Simulation summary

MACE-MPA-0 (machine-learned potential) predicts that anti-ReO3 Cu<sub>3</sub>N (uniaxially strained by +3% along [111], zero transverse strain) has a lowest optical-branch frequency at the BZ center (negative for an imaginary mode) of 83.92 cm-1.

PET-OMat-S (machine-learned potential) gives WRh4Al3 (P4/mmm) an elastic modulus C<sub>44</sub> of 139.5 GPa, a Poisson's ratio ν<sub>H</sub> in the Hill approximation of 0.264, a polycrystalline longitudinal sound velocity of 6.096 km/s, a shear sound speed (polycrystalline) of 3.452 km/s and a θ<sub>D</sub> from elastic constants of 476.3 K.